Relaxed structures from a DFT study of these cases:
- P on Si's site with added H near the interface of SiO2 on Si(001) (model 3)
- P on Si's site near the interface of SiO2 on Si(001) (model 3)

They can include metastable forms and reference structures, such as a clean host or a free molecule. Learned potentials proposed many of the starting structures, and made any amorphous part.

A periodic cell (H7O69PSi132, charge +2), relaxed in r2SCAN:
209
Lattice="10.8886 0 0 0 10.8886 0 0.5359 0.1607 30.0152" pbc="T T T"
O 2.818 8.199 0.144
O 8.33 2.711 0.244
Si 4.406 4.111 0.628
Si 1.662 7.108 0.585
Si 3.938 9.321 0.607
Si 1.291 1.282 0.694
Si 7.461 7.374 0.75
Si 9.145 9.095 0.731
Si 7.26 1.567 0.758
Si 9.445 3.779 0.825
Si 2.828 5.421 1.841
Si 5.591 8.214 1.924
Si 2.844 0.044 1.956
Si 8.335 5.524 1.962
Si 0.102 8.216 1.962
Si 5.69 2.778 2.052
Si 8.319 10.849 2.086
Si 0.067 2.623 2.164
Si 4.237 6.773 3.243
Si 4.244 1.39 3.312
Si 1.505 4.095 3.307
Si 1.474 9.576 3.328
Si 7 4.171 3.388
Si 9.733 6.795 3.362
Si 6.857 9.568 3.389
Si 9.651 1.275 3.501
Si 2.874 8.166 4.622
Si 5.555 0.05 4.747
Si 2.879 2.748 4.677
Si 8.316 2.749 4.749
Si 0.185 5.443 4.723
Si 5.579 5.485 4.711
Si 8.302 8.177 4.673
Si 0.169 10.857 4.804
Si 1.544 6.825 6.045
Si 4.2 9.529 6.044
Si 1.53 1.387 6.074
Si 6.939 1.4 6.089
Si 4.232 4.107 6.055
Si 9.709 4.087 6.083
Si 6.958 6.835 6.066
Si 9.652 9.504 6.088
Si 0.173 2.731 7.448
Si 5.59 2.761 7.433
Si 2.889 5.47 7.428
Si 8.332 5.456 7.414
Si 0.156 8.157 7.411
Si 5.593 8.204 7.415
Si 2.873 10.9 7.425
Si 8.313 10.911 7.431
Si 4.229 1.397 8.769
Si 9.681 1.374 8.799
Si 1.538 4.096 8.791
Si 6.971 4.109 8.783
Si 4.255 6.834 8.79
Si 9.703 6.801 8.777
Si 1.497 9.538 8.767
Si 6.938 9.571 8.79
Si 5.582 0.072 10.143
Si 11.067 5.443 10.14
Si 5.622 5.464 10.145
Si 2.879 8.206 10.125
Si 8.316 8.171 10.091
Si 11.054 10.898 10.143
Si 2.905 2.747 10.161
Si 8.326 2.751 10.159
Si 9.665 9.511 11.449
Si 1.545 1.368 11.497
Si 6.909 1.445 11.526
Si 4.289 4.105 11.529
Si 9.715 4.095 11.512
Si 1.579 6.781 11.483
Si 6.99 6.824 11.492
Si 4.204 9.611 11.481
Si 5.585 8.227 12.749
Si 11.097 2.73 12.84
Si 11.045 8.123 12.754
Si 8.286 10.89 12.76
Si 2.966 5.462 12.897
Si 8.347 5.457 12.867
Si 2.882 10.945 12.927
Si 5.599 2.805 12.998
Si 9.63 1.36 14.063
Si 1.461 9.463 14.11
Si 6.862 9.591 14.134
Si 1.603 4.064 14.217
Si 9.765 6.76 14.208
Si 4.308 6.958 14.218
Si 4.224 1.428 14.373
Si 7.04 4.192 14.358
Si 8.489 8.395 15.236
Si 10.921 10.794 15.358
Si 2.805 8.196 15.538
Si 8.415 2.694 15.555
Si 11.135 5.386 15.577
Si 5.787 5.785 15.667
Si 5.613 10.916 15.65
Si 3.069 2.98 15.764
O 1.106 0.879 16.123
Si 10.151 3.655 16.8
Si 7.273 1.157 16.911
Si 4.228 4.641 16.895
Si 1.786 6.564 16.9
Si 4.048 9.638 16.866
Si 9.419 9.782 16.866
H 7.709 7.859 17.017
Si 0.856 2.003 17.271
O 2.371 2.616 17.263
O 3.031 5.634 17.435
O 8.323 10.874 17.407
P 6.695 6.987 17.592
H 3.195 10.577 17.648
O 6.72 1.968 18.213
O 5.039 4.044 18.171
H 9.744 4.064 18.158
O 1.01 7.149 18.206
O 9.941 8.939 18.156
Si 5.223 8.526 18.513
O 11.199 1.199 18.562
Si 6.283 3.35 18.927
O 9.438 6.445 18.9
Si 10.556 7.649 18.936
O 7.553 4.388 18.971
Si 7.956 5.92 19.282
O 5.943 9.744 19.326
O 4.544 7.534 19.601
Si 10.899 1.187 20.158
O 5.805 3.047 20.412
O 10.948 8.088 20.428
O 9.303 1.118 20.495
O 0.64 2.55 20.715
O 0.671 10.707 20.741
O 4.625 0.728 20.811
O 7.713 6.276 20.825
Si 5.623 10.353 20.821
O 3.223 2.914 21.038
Si 4.456 7.638 21.237
Si 4.674 2.283 21.284
O 1.548 4.913 21.45
Si 10.899 9.382 21.413
O 7.019 10.856 21.411
Si 1.752 3.294 21.616
O 2.942 7.252 21.607
O 4.898 9.149 21.637
Si 8.582 0.224 21.659
O 9.328 9.676 21.685
O 5.451 6.599 21.95
Si 6.936 6.056 22.258
Si 2.263 6.011 22.402
O 6.938 4.491 22.664
O 5.18 2.46 22.808
O 0.782 9.068 22.781
O 8.748 0.968 23.069
O 1.507 2.759 23.112
O 3.445 5.198 23.145
O 7.583 6.934 23.44
O 1.267 6.601 23.519
Si 6.172 3.437 23.649
H 1.947 3.171 23.865
Si 0.6 7.999 23.985
O 9.93 7.723 24.196
Si 8.092 1.171 24.53
O 7.187 2.513 24.488
O 5.314 4.316 24.697
Si 3.899 5.083 24.686
Si 8.53 7.183 24.738
O 7.201 10.746 24.908
O 2.724 4.173 25.332
O 4.04 6.549 25.333
O 1.252 8.563 25.33
O 8.717 5.772 25.52
O 9.312 1.402 25.559
O 7.936 8.319 25.73
O 5.421 8.816 25.726
H 2.774 10.54 25.768
Si 6.873 9.527 25.936
O 0.739 2.672 26.189
Si 4.522 7.649 26.425
Si 2.103 9.41 26.418
Si 2.019 3.544 26.642
Si 10.139 2.217 26.675
O 9.333 3.587 27.015
Si 8.956 5.167 27.005
O 3.215 8.383 27.04
O 3.107 2.595 27.362
O 5.264 4.158 27.431
O 6.928 10.179 27.424
O 5.378 6.836 27.547
O 1.635 4.778 27.601
O 1.105 9.98 27.56
O 5.387 1.454 27.734
O 10.173 6.016 27.694
O 7.587 5.362 27.835
O 10.338 1.189 27.919
Si 4.563 2.813 28.021
Si 6.005 5.448 28.103
Si 6.154 0.233 28.483
Si 0.575 5.532 28.552
Si 11.022 10.761 28.583
O 9.918 9.72 29.173
O 1.369 6.739 29.281
H 7.716 7.292 29.333
O 5.091 10.197 29.288
O 7.215 0.918 29.486
O 4.42 3.097 29.615
O 10.921 4.456 29.621
H 2.334 2.37 29.696
O 5.761 5.36 29.714
O 0.943 0.315 29.914

A periodic cell (H7O69PSi132, charge +2), relaxed in r2SCAN:
209
Lattice="10.8886 0 0 0 10.8886 0 0.5359 0.1607 30.0152" pbc="T T T"
O 8.306 2.724 0.249
O 2.808 8.213 0.154
Si 4.379 4.083 0.61
Si 1.661 7.116 0.596
Si 3.932 9.331 0.61
Si 1.275 1.272 0.669
Si 9.132 9.085 0.727
Si 7.245 1.569 0.759
Si 9.418 3.788 0.844
Si 7.43 7.386 0.753
Si 2.812 5.414 1.832
Si 5.565 8.223 1.935
Si 2.825 0.056 1.95
Si 5.651 2.761 2.046
Si 8.292 5.534 1.965
Si 0.079 8.213 1.965
Si 8.299 10.847 2.077
Si 0.043 2.613 2.152
Si 4.196 6.782 3.238
Si 4.203 1.4 3.32
Si 1.464 4.106 3.296
Si 1.435 9.596 3.318
Si 6.942 4.183 3.374
Si 9.686 6.809 3.364
Si 6.823 9.591 3.387
Si 9.611 1.285 3.494
Si 2.826 8.179 4.612
Si 2.83 2.766 4.675
Si 8.264 2.764 4.731
Si 0.136 5.453 4.716
Si 5.527 5.498 4.705
Si 8.254 8.196 4.675
Si 5.511 0.063 4.75
Si 0.122 10.869 4.798
Si 1.483 6.85 6.035
Si 4.142 9.548 6.035
Si 1.467 1.413 6.064
Si 6.884 1.429 6.084
Si 4.173 4.134 6.053
Si 9.64 4.111 6.072
Si 6.892 6.861 6.054
Si 9.595 9.533 6.088
Si 8.25 0.053 7.428
Si 5.529 2.792 7.429
Si 10.988 2.756 7.437
Si 2.823 5.5 7.423
Si 8.255 5.484 7.399
Si 5.521 8.223 7.412
Si 10.983 8.181 7.41
Si 2.804 10.924 7.41
Si 4.156 1.421 8.745
Si 9.608 1.412 8.8
Si 1.458 4.131 8.772
Si 6.895 4.149 8.783
Si 9.616 6.833 8.759
Si 4.173 6.87 8.794
Si 1.429 9.572 8.764
Si 6.864 9.598 8.774
Si 5.496 0.095 10.117
Si 2.82 2.775 10.131
Si 10.971 5.475 10.118
Si 2.793 8.242 10.142
Si 8.239 8.209 10.083
Si 10.976 10.932 10.142
Si 8.246 2.793 10.157
Si 5.537 5.507 10.151
Si 9.575 9.564 11.448
Si 1.468 1.411 11.488
Si 6.815 1.473 11.491
Si 4.17 4.139 11.503
Si 9.633 4.143 11.514
Si 1.431 6.837 11.466
Si 6.904 6.88 11.488
Si 4.127 9.661 11.485
Si 8.167 10.94 12.744
Si 11.015 2.768 12.846
Si 2.802 5.503 12.844
Si 10.917 8.174 12.787
Si 5.516 8.293 12.762
Si 2.798 0.108 12.935
Si 5.484 2.824 12.941
Si 8.271 5.521 12.861
Si 9.571 1.359 14.043
Si 4.157 6.97 14.106
Si 1.377 9.509 14.115
Si 1.509 4.088 14.247
Si 6.815 9.65 14.161
Si 6.916 4.21 14.252
Si 9.618 6.857 14.258
Si 4.139 1.489 14.381
Si 10.831 10.807 15.397
Si 8.297 2.745 15.486
Si 5.607 5.773 15.481
Si 2.748 8.23 15.502
Si 8.239 8.345 15.483
Si 11.044 5.504 15.587
Si 5.548 0.103 15.652
Si 3.011 3.055 15.804
O 0.996 0.958 16.109
Si 10.08 3.684 16.592
P 6.776 7.243 16.812
Si 3.999 9.662 16.836
Si 7.223 1.232 16.926
Si 4.197 4.715 16.938
Si 1.75 6.636 16.916
Si 9.34 9.816 16.928
Si 0.765 2.06 17.278
O 2.263 2.692 17.277
O 8.303 0.101 17.432
O 2.978 5.695 17.46
H 7.537 6.397 17.639
H 3.144 10.533 17.692
O 6.735 2.128 18.192
O 5.076 4.191 18.198
O 0.977 7.263 18.195
O 9.874 9.007 18.241
Si 5.397 8.538 18.278
O 11.135 1.236 18.554
Si 6.337 3.51 18.951
O 7.581 4.567 19.013
O 9.445 6.505 19.014
Si 10.534 7.718 18.991
O 6.093 9.768 19.102
O 4.947 7.414 19.357
Si 8.822 5.243 19.866
H 9.863 4.235 20.048
Si 10.964 1.23 20.168
O 5.884 3.114 20.43
O 11.013 8.15 20.465
O 9.387 1.214 20.559
Si 5.765 10.328 20.621
O 4.759 0.703 20.651
O 0.784 2.576 20.655
O 0.743 10.754 20.742
Si 4.785 7.52 20.996
O 3.342 2.843 21.071
Si 4.805 2.22 21.249
O 8.306 5.836 21.269
O 7.125 10.855 21.257
O 1.738 4.913 21.379
O 3.263 7.138 21.363
O 5.108 9.063 21.395
Si 10.968 9.445 21.445
Si 1.879 3.296 21.593
Si 8.635 0.282 21.666
O 5.819 6.512 21.689
O 9.409 9.756 21.742
Si 2.494 6.035 22.27
Si 7.144 5.909 22.394
O 5.314 2.27 22.782
O 0.83 9.141 22.828
O 6.899 4.411 22.932
O 8.672 1.04 23.074
O 1.553 2.802 23.087
O 3.627 5.237 23.108
O 1.493 6.701 23.336
O 7.581 6.903 23.588
Si 6.121 3.272 23.777
H 1.85 3.292 23.862
Si 0.701 7.971 23.943
O 10.052 7.559 24.159
Si 8.11 1.122 24.583
O 7.125 2.397 24.681
Si 3.889 5.038 24.685
O 5.115 4.009 24.795
Si 8.642 7.127 24.794
O 7.314 10.637 24.924
O 2.557 4.321 25.28
O 1.317 8.468 25.335
O 4.181 6.466 25.358
O 9.373 1.368 25.556
O 8.785 5.7 25.558
O 5.562 8.717 25.741
O 8.121 8.285 25.811
H 2.797 10.485 25.764
Si 6.996 9.448 25.981
O 0.768 2.66 26.2
Si 4.624 7.588 26.442
Si 2.158 9.337 26.417
Si 2.034 3.565 26.616
Si 10.182 2.176 26.691
Si 9.021 5.117 27.046
O 3.306 8.336 27.017
O 9.367 3.53 27.072
O 3.215 2.638 27.199
O 5.411 4.129 27.447
O 6.977 10.144 27.451
O 5.454 6.805 27.6
O 1.155 9.891 27.569
O 5.407 1.421 27.724
O 1.698 4.708 27.696
O 10.254 5.98 27.678
O 10.399 1.126 27.91
O 7.684 5.36 27.913
Si 4.621 2.81 27.97
Si 6.096 5.423 28.152
Si 6.174 0.209 28.481
Si 0.621 5.511 28.583
Si 11.065 10.69 28.577
O 9.936 9.676 29.164
O 1.396 6.745 29.28
H 7.67 7.33 29.335
O 5.103 10.183 29.287
O 7.222 0.914 29.484
H 2.293 2.346 29.642
O 4.382 3.108 29.556
O 10.916 4.483 29.668
O 5.802 5.325 29.753
O 0.97 0.253 29.914

A periodic cell (H7O69PSi132, charge +2), relaxed in r2SCAN:
209
Lattice="10.8886 0 0 0 10.8886 0 0.5359 0.1607 30.0152" pbc="T T T"
O 8.332 2.704 0.248
O 2.817 8.197 0.154
Si 4.398 4.101 0.603
Si 1.663 7.104 0.586
Si 3.941 9.318 0.609
Si 1.286 1.277 0.682
Si 7.449 7.372 0.744
Si 9.139 9.092 0.716
Si 7.256 1.562 0.751
Si 9.447 3.776 0.821
Si 2.825 5.411 1.844
Si 5.583 8.208 1.937
Si 2.834 0.041 1.958
Si 5.673 2.769 2.045
Si 8.322 5.521 1.96
Si 0.089 8.211 1.962
Si 8.308 10.839 2.088
Si 0.063 2.615 2.165
Si 4.221 6.768 3.246
Si 4.228 1.389 3.315
Si 1.491 4.093 3.31
Si 1.457 9.575 3.325
Si 6.978 4.167 3.378
Si 9.712 6.795 3.365
Si 6.843 9.569 3.396
Si 9.633 1.273 3.496
Si 2.852 8.16 4.633
Si 2.858 2.745 4.689
Si 0.162 5.439 4.731
Si 5.558 5.479 4.718
Si 8.28 8.172 4.691
Si 5.532 0.047 4.76
Si 8.29 2.744 4.752
Si 0.144 10.851 4.81
Si 1.502 1.382 6.078
Si 6.913 1.4 6.098
Si 4.209 4.105 6.064
Si 9.677 4.085 6.087
Si 1.515 6.824 6.055
Si 6.926 6.831 6.075
Si 4.174 9.526 6.053
Si 9.629 9.505 6.102
Si 8.295 5.45 7.427
Si 2.859 5.468 7.445
Si 5.554 8.194 7.437
Si 11.018 8.155 7.437
Si 2.837 10.894 7.439
Si 0.135 2.724 7.461
Si 5.561 2.76 7.453
Si 8.281 10.909 7.451
Si 4.195 1.387 8.776
Si 9.646 1.372 8.822
Si 1.5 4.092 8.796
Si 6.938 4.106 8.808
Si 4.211 6.832 8.817
Si 9.659 6.797 8.787
Si 1.468 9.537 8.795
Si 6.903 9.561 8.801
Si 8.28 8.166 10.118
Si 5.538 0.057 10.153
Si 2.862 2.74 10.168
Si 8.284 2.744 10.193
Si 11.017 5.435 10.152
Si 5.586 5.467 10.175
Si 2.831 8.199 10.176
Si 11.008 10.89 10.178
Si 1.507 1.368 11.514
Si 6.875 1.405 11.543
Si 4.237 4.096 11.532
Si 9.674 4.097 11.542
Si 1.492 6.779 11.509
Si 6.953 6.828 11.527
Si 9.619 9.505 11.488
Si 4.178 9.608 11.515
Si 10.954 8.098 12.829
Si 5.567 8.244 12.804
Si 8.221 10.86 12.813
Si 11.051 2.723 12.873
Si 2.887 5.45 12.886
Si 8.316 5.468 12.914
Si 5.553 2.779 12.983
Si 2.837 10.943 12.951
Si 9.59 1.335 14.085
Si 1.408 9.463 14.125
Si 1.543 4.076 14.243
Si 4.238 6.929 14.175
Si 6.852 9.564 14.246
Si 6.969 4.163 14.328
Si 9.655 6.802 14.326
Si 4.175 1.442 14.383
Si 10.865 10.762 15.403
Si 2.776 8.182 15.517
Si 8.374 2.703 15.554
Si 11.074 5.404 15.62
Si 5.709 5.756 15.586
Si 8.246 8.238 15.607
Si 5.577 10.954 15.675
Si 3.035 3.005 15.773
O 1.074 0.863 16.117
Si 10.112 3.644 16.814
H 8.105 5.829 16.782
Si 4.053 9.596 16.829
Si 7.254 1.188 16.948
Si 4.199 4.668 16.898
Si 1.764 6.582 16.912
Si 9.373 9.777 16.941
P 7.124 6.881 17.126
Si 0.829 1.992 17.26
O 2.341 2.607 17.26
O 2.997 5.646 17.455
O 8.319 10.93 17.459
H 3.236 10.41 17.78
O 6.731 2.032 18.242
H 9.705 4.014 18.185
O 5.024 4.072 18.162
O 1.05 7.249 18.212
O 9.942 9.006 18.269
Si 5.437 8.487 18.364
O 11.196 1.181 18.554
Si 6.284 3.426 18.926
O 7.54 4.479 18.966
O 9.546 6.458 18.968
Si 10.609 7.709 18.99
O 5.994 9.793 19.181
Si 8.024 5.993 19.278
O 4.925 7.418 19.485
Si 10.917 1.209 20.147
O 5.809 3.139 20.418
O 9.325 1.134 20.489
O 11.038 8.126 20.483
O 4.702 0.765 20.726
O 0.654 2.586 20.669
Si 5.668 10.368 20.692
O 7.787 6.312 20.837
O 0.715 10.759 20.765
O 3.24 2.885 21.061
Si 4.602 7.6 21.095
Si 4.715 2.3 21.263
O 7.061 10.809 21.335
O 1.6 4.929 21.377
O 3.07 7.189 21.371
Si 10.956 9.435 21.444
O 4.918 9.149 21.457
Si 8.601 0.231 21.638
Si 1.764 3.313 21.584
O 9.38 9.704 21.713
O 5.534 6.639 21.976
Si 2.357 6.04 22.275
Si 7.014 6.074 22.264
O 6.989 4.51 22.682
O 5.242 2.449 22.787
O 0.828 9.161 22.829
O 8.706 1 23.041
O 1.466 2.82 23.087
O 3.5 5.226 23.082
O 1.397 6.69 23.388
O 7.668 6.949 23.444
Si 6.2 3.448 23.641
H 1.905 3.239 23.836
Si 0.688 8.019 23.965
O 10.038 7.666 24.211
Si 8.099 1.191 24.521
O 7.199 2.537 24.517
Si 3.911 5.107 24.634
O 5.31 4.314 24.675
Si 8.61 7.189 24.741
O 7.221 10.763 24.917
O 2.715 4.223 25.29
O 4.06 6.562 25.304
O 1.34 8.526 25.335
O 9.343 1.407 25.527
O 8.739 5.776 25.535
O 8.029 8.352 25.714
O 5.491 8.788 25.702
H 2.799 10.552 25.793
Si 6.926 9.524 25.927
O 0.765 2.68 26.157
Si 4.572 7.64 26.403
Si 2.155 9.398 26.428
Si 10.172 2.213 26.647
Si 2.043 3.559 26.6
O 9.366 3.578 27.013
Si 8.985 5.157 27.008
O 3.29 8.395 27.048
O 3.142 2.606 27.297
O 5.321 4.132 27.415
O 6.949 10.159 27.426
O 5.421 6.81 27.518
O 1.658 4.761 27.603
O 1.135 9.938 27.571
O 5.389 1.429 27.728
O 10.201 6.009 27.695
O 10.378 1.171 27.881
O 7.627 5.343 27.86
Si 4.583 2.803 27.99
Si 6.04 5.428 28.092
Si 6.166 0.216 28.475
Si 0.599 5.518 28.549
Si 11.041 10.743 28.566
O 9.921 9.719 29.162
O 1.389 6.728 29.278
H 7.688 7.298 29.329
O 5.108 10.184 29.294
O 7.224 0.915 29.476
O 4.408 3.097 29.583
O 10.934 4.452 29.626
H 2.33 2.362 29.682
O 5.762 5.35 29.701
O 0.944 0.304 29.907

A periodic cell (H7O69PSi132, charge +2), relaxed in r2SCAN:
209
Lattice="10.8886 0 0 0 10.8886 0 0.5359 0.1607 30.0152" pbc="T T T"
O 2.814 8.207 0.158
O 8.317 2.72 0.25
Si 4.38 4.087 0.617
Si 1.665 7.113 0.598
Si 3.937 9.328 0.614
Si 1.281 1.269 0.68
Si 7.439 7.38 0.749
Si 9.135 9.085 0.724
Si 7.251 1.571 0.76
Si 9.433 3.782 0.839
Si 2.814 5.412 1.838
Si 5.573 8.216 1.932
Si 2.832 0.049 1.955
Si 5.659 2.763 2.046
Si 8.306 5.529 1.959
Si 0.083 8.211 1.962
Si 8.302 10.844 2.076
Si 0.052 2.612 2.158
Si 4.207 6.775 3.238
Si 4.215 1.394 3.32
Si 1.474 4.099 3.302
Si 1.444 9.587 3.319
Si 6.958 4.177 3.372
Si 9.697 6.802 3.362
Si 6.831 9.581 3.386
Si 9.62 1.276 3.493
Si 2.837 8.169 4.61
Si 5.52 0.053 4.749
Si 2.841 2.755 4.675
Si 8.275 2.753 4.729
Si 0.144 5.445 4.717
Si 5.54 5.487 4.702
Si 8.264 8.185 4.673
Si 0.131 10.859 4.796
Si 4.188 4.121 6.049
Si 1.498 6.838 6.034
Si 4.153 9.536 6.033
Si 1.479 1.399 6.063
Si 6.898 1.415 6.081
Si 9.652 4.097 6.071
Si 6.904 6.846 6.053
Si 9.607 9.519 6.086
Si 10.999 2.74 7.434
Si 5.542 2.776 7.424
Si 2.838 5.485 7.418
Si 8.267 5.467 7.397
Si 5.531 8.206 7.409
Si 10.997 8.168 7.406
Si 2.814 10.906 7.407
Si 8.264 10.926 7.426
Si 4.171 1.402 8.737
Si 9.623 1.393 8.8
Si 1.474 4.112 8.764
Si 6.91 4.128 8.781
Si 9.633 6.814 8.752
Si 4.184 6.853 8.793
Si 1.44 9.556 8.764
Si 6.882 9.575 8.767
Si 5.508 0.068 10.101
Si 2.832 2.75 10.119
Si 5.554 5.49 10.144
Si 10.988 5.452 10.109
Si 2.799 8.22 10.142
Si 8.262 8.19 10.078
Si 10.989 10.913 10.146
Si 8.259 2.771 10.157
Si 1.487 1.391 11.488
Si 6.836 1.427 11.479
Si 4.183 4.116 11.485
Si 9.656 4.12 11.506
Si 1.426 6.822 11.469
Si 6.93 6.856 11.479
Si 9.594 9.539 11.454
Si 4.141 9.64 11.473
Si 5.551 8.286 12.736
Si 11.028 2.741 12.844
Si 2.801 5.465 12.823
Si 10.919 8.15 12.814
Si 8.176 10.896 12.755
Si 2.816 0.079 12.93
Si 5.483 2.772 12.906
Si 8.313 5.509 12.852
Si 9.596 1.314 14.04
Si 4.161 6.971 14.048
Si 1.41 9.479 14.125
Si 6.976 4.125 14.183
Si 6.823 9.611 14.181
Si 1.505 4.076 14.253
Si 9.606 6.851 14.303
Si 4.16 1.453 14.376
Si 5.525 5.586 15.283
Si 10.853 10.766 15.403
Si 8.324 2.695 15.487
Si 2.807 8.213 15.505
Si 11.063 5.508 15.606
Si 8.159 8.273 15.554
Si 5.567 10.968 15.657
Si 3 3.003 15.785
O 0.997 0.938 16.119
Si 10.099 3.671 16.571
H 6.254 6.256 16.827
Si 7.252 1.188 16.941
Si 4.217 4.657 16.913
Si 1.808 6.627 16.915
Si 4.069 9.616 16.861
Si 9.357 9.758 16.915
Si 0.768 2.042 17.285
O 2.272 2.67 17.273
P 7.18 7.292 17.332
O 3.034 5.662 17.437
O 8.341 10.95 17.434
H 3.163 10.481 17.672
O 5.167 4.181 18.126
O 6.777 2.091 18.204
O 1.09 7.289 18.202
O 9.911 8.936 18.216
Si 5.515 8.563 18.321
O 11.127 1.24 18.566
Si 6.404 3.497 18.933
O 7.666 4.52 18.996
O 9.642 6.399 19.045
Si 10.623 7.688 18.997
O 6.102 9.847 19.156
O 4.928 7.49 19.399
Si 8.85 5.242 19.894
Si 10.959 1.261 20.183
H 9.808 4.205 20.26
O 5.892 3.15 20.403
O 11.075 8.178 20.461
O 9.382 1.244 20.575
O 0.786 2.614 20.637
O 4.74 0.76 20.675
Si 5.749 10.389 20.666
O 0.744 10.793 20.765
O 3.344 2.927 21.031
Si 4.754 7.589 21.028
Si 4.796 2.288 21.235
O 8.234 5.973 21.192
O 7.103 10.922 21.325
O 1.713 4.963 21.379
O 3.23 7.199 21.39
O 5.084 9.128 21.441
Si 10.97 9.468 21.438
Si 1.877 3.346 21.574
Si 8.637 0.294 21.674
O 5.764 6.573 21.75
O 9.395 9.754 21.68
Si 2.473 6.077 22.28
Si 7.128 5.975 22.373
O 5.292 2.36 22.771
O 0.803 9.178 22.84
O 6.943 4.454 22.879
O 8.74 1.008 23.104
O 1.567 2.828 23.063
O 3.602 5.262 23.107
O 1.474 6.732 23.356
O 7.585 6.935 23.587
Si 6.152 3.337 23.744
H 1.895 3.295 23.841
Si 0.69 8.009 23.956
O 10.045 7.596 24.181
Si 8.114 1.137 24.583
O 7.149 2.431 24.624
Si 3.898 5.066 24.678
O 5.18 4.105 24.775
Si 8.634 7.155 24.802
O 7.286 10.671 24.931
O 2.599 4.291 25.274
O 1.316 8.511 25.341
O 4.14 6.499 25.362
O 9.349 1.379 25.592
O 8.781 5.729 25.568
O 5.547 8.736 25.742
O 8.106 8.312 25.815
H 2.801 10.521 25.78
Si 6.978 9.472 25.98
O 0.759 2.67 26.19
Si 4.605 7.611 26.445
Si 2.158 9.373 26.426
Si 2.03 3.569 26.607
Si 10.177 2.195 26.703
O 3.299 8.369 27.032
O 9.369 3.555 27.08
Si 9.008 5.138 27.054
O 3.187 2.636 27.232
O 5.373 4.139 27.449
O 6.967 10.157 27.454
O 5.435 6.816 27.597
O 1.154 9.922 27.579
O 5.395 1.431 27.731
O 1.677 4.737 27.657
O 10.227 6.001 27.713
O 10.404 1.157 27.933
O 7.657 5.361 27.905
Si 4.601 2.814 27.983
Si 6.07 5.431 28.147
Si 6.167 0.22 28.485
Si 0.616 5.517 28.58
Si 11.06 10.711 28.588
O 9.931 9.69 29.164
O 1.4 6.741 29.284
H 7.678 7.321 29.332
O 5.101 10.191 29.295
O 7.219 0.923 29.485
H 2.299 2.336 29.648
O 4.38 3.107 29.572
O 10.938 4.467 29.663
O 5.788 5.333 29.751
O 0.961 0.256 29.936
